With ωB97M-V//ωB97X-D3(BJ), we obtain for the reaction SbH2(NCO)⁺(g) → SbH2⁺(g) + NCO(g) (remark: not checked against measurements) a D(0 K) of 2.35 eV.